r²SCAN+rVV10 predicts that Hg3PCl3 (#166) has a calculated density of 6.80 g/cc, an energy relative to the most stable decomposition products of 33 meV atom⁻¹ and a cohesive energy (E_coh) of 2.01 eV atom⁻¹. r²SCAN predicts that Ho3Ir (Pnma) has a calculated density of 10.98 g/cc and a DOS at the Fermi level of 0.85 per eV per atom. r²SCAN+rVV10 predicts that chalcopyrite InGaP2 has a calculated density of 4.53 g/cc, an energy relative to the most stable decomposition products of 11 meV atom⁻¹ and a cohesive energy (E_coh) of 3.62 eV atom⁻¹. r²SCAN gives ErOsSi (#189) a calculated density of 12.58 g/cc and a DOS at the Fermi level of 0.261 per eV per atom. r²SCAN predicts that Tm3Y2Pd2Tl (#121) has a calculated density of 9.08 g/cc, an energy relative to the most stable decomposition products of 29 meV atom⁻¹ and a DOS at the Fermi level of 0.91 per eV per atom. r²SCAN+rVV10 predicts that KCuTe (#129) has a calculated density of 4.82 g/cc and a cohesive energy (E_coh) of 3.14 eV atom⁻¹. r²SCAN+rVV10 gives CsHf3Te2 (P4/mmm) a calculated density of 9.50 g/cc, a cohesive energy (E_coh) of 5.05 eV atom⁻¹ and a DOS at the Fermi level of 0.40 per eV per atom. GGA-PBE gives HgNbS2 (#187) a calculated density of 6.47 g/cc, an energy relative to the most stable decomposition products of -14 meV atom⁻¹, a cohesive energy (E_coh) of 4.13 eV atom⁻¹ and a DOS at the Fermi level of 0.60 per eV per atom. r²SCAN+rVV10 predicts that Hg2CdZnS4 (#25) has a calculated density of 6.18 g/cc and a cohesive energy (E_coh) of 2.62 eV atom⁻¹. r²SCAN predicts that KPt2Ga (#164) has a calculated density of 7.73 g/cc, a cohesive energy (E_coh) of 4.08 eV atom⁻¹ and a DOS at the Fermi level of 0.42 per eV per atom. GGA-PBEsol predicts that Cr2MnRu3Ge2 (#115) has a calculated density of 9.97 g/cc and a DOS at the Fermi level of 0.72 per eV per atom. r²SCAN gives Ce2N2Te (#139) a calculated density of 7.08 g/cc and a cohesive energy (E_coh) of 5.75 eV atom⁻¹. r²SCAN predicts that AcNiAl (#189) has a calculated density of 7.88 g/cc, an energy relative to the most stable decomposition products of 81 meV atom⁻¹, a cohesive energy (E_coh) of 4.30 eV atom⁻¹ and a DOS at the Fermi level of 0.74 per eV per atom. r²SCAN+rVV10 gives Ca3Be2F10 (P-1) a calculated density of 3.06 g/cc, an energy relative to the most stable decomposition products of 80 meV atom⁻¹ and a cohesive energy (E_coh) of 5.48 eV atom⁻¹. r²SCAN gives La3Mg2Sb3O14 (R-3m) a calculated density of 6.08 g/cc, an energy relative to the most stable decomposition products of -21 meV atom⁻¹ and a cohesive energy (E_coh) of 5.52 eV atom⁻¹. r²SCAN+rVV10 gives KLaGeSe4 (#4) a calculated density of 4.57 g/cc, an energy relative to the most stable decomposition products of -25 meV atom⁻¹ and a cohesive energy (E_coh) of 4.24 eV atom⁻¹. r²SCAN predicts that TiS (#187) has a calculated density of 4.47 g/cc, an energy relative to the most stable decomposition products of -124 meV atom⁻¹, a cohesive energy (E_coh) of 5.47 eV atom⁻¹ and a DOS at the Fermi level of 0.15 per eV per atom. Experimentally, TiS (P63/mmc) has a density of 4.46 g/cm³. r²SCAN+rVV10 gives Ti2AlN MAX phase a calculated density of 4.37 g/cc, an energy relative to the most stable decomposition products of -40 meV atom⁻¹, a cohesive energy (E_coh) of 5.92 eV atom⁻¹ and a DOS at the Fermi level of 0.45 per eV per atom. In the lab, it shows a density of 4.3 g/cm³. r²SCAN gives Mg3Pd (#185) a calculated density of 3.88 g/cc, an energy relative to the most stable decomposition products of 3 meV atom⁻¹, a cohesive energy (E_coh) of 2.72 eV atom⁻¹ and a DOS at the Fermi level of 0.45 per eV per atom. r²SCAN+rVV10 predicts that BeO (#136) has a calculated density of 2.93 g/cc, an energy relative to the most stable decomposition products of 19 meV atom⁻¹ and a cohesive energy (E_coh) of 6.37 eV atom⁻¹. As measured, it has a density of 2.69 g/cm³ (rutile, high-temperature form, above about 2050 C). As measured, BeO (P63mc) has a cohesive energy of 282.8 kcal/mol. r²SCAN+rVV10 gives NaCl-type YTe a calculated density of 6.22 g/cc, an energy relative to the most stable decomposition products of 35 meV atom⁻¹, a cohesive energy (E_coh) of 4.97 eV atom⁻¹ and a DOS at the Fermi level of 0.56 per eV per atom. r²SCAN gives KLi2Sb (#194) a calculated density of 2.54 g/cc, an energy relative to the most stable decomposition products of 21 meV atom⁻¹ and a cohesive energy (E_coh) of 2.32 eV atom⁻¹. r²SCAN predicts that Li3Mg2SbTe2 (#160) has a calculated density of 3.61 g/cc, an energy relative to the most stable decomposition products of 25 meV atom⁻¹ and a cohesive energy (E_coh) of 2.86 eV atom⁻¹. r²SCAN+rVV10 predicts that LiMgCl3 (P-31m) has a calculated density of 2.05 g/cc, an energy relative to the most stable decomposition products of 80 meV atom⁻¹ and a cohesive energy (E_coh) of 3.58 eV atom⁻¹.